Crystal & Symmetry & Case & Method & Remark & Result & measured \\
\hline
MgCa & Pnma, no. 62 & - & MACE-MPA-0 (machine-learned potential) & - & cell volume per atom 31.3 Å³/atom & - \\
high-pressure clinoenstatite (magnesium metasilicate) & - & - & r2SCAN+rVV10 & - & average electron effective mass 0.42 m_e & - \\
FeTa$_{2}$Si$_{2}$ & P4/mbm, no. 127 & - & DFT (PBEsol) & - & bulk modulus 229 GPa & - \\
Na2FeC5N6H4O3 & Pnnm & -3% biaxial strain in the (001) plane, other dimensions held & DFT (PBEsol) & - & lowest optical phonon frequency at Γ (imaginary shown as negative) -41.60 1/cm; ⟨ε$_{∞}$⟩ 2.655; direction-averaged n(0) 1.629 & unstrained Na2FeC5N6H4O3 (orthorhombic, Pnnm): refractive index 1.575 (at 589 nm, middle principal value) \\
AlNiTcTi & F$\bar{4}$3m, no. 216 & - & HSE06 hybrid DFT & doubtful: it includes the strain energy of another functional's geometry & formation energy per atom -0.68 eV per atom & - \\
Ni$_{2}$WTaHf$_{2}$Si$_{6}$ & Cm, no. 8 & - & SevenNet-0 (machine-learned potential) & - & cell volume per atom 15.4 Å³/atom & - \\
Pt$_{8}$IrCoNb$_{2}$ & P$\bar{4}$m2, no. 115 & - & SevenNet-l3i5 (machine-learned potential) & without LO-TO splitting & highest optical phonon frequency at Γ 304 1/cm & - \\
TiIn$_{2}$CoO$_{6}$ & R3, no. 146 & (0001) in-plane biaxial strain of +2.25% & DFT (PBEsol) & - & maximum site-projected spin moment 2.527 Bohr magnetons; strain-induced change in total energy 10.97 meV atom⁻¹; mean in-plane stress (negative in compression) 7.071 GPa & - \\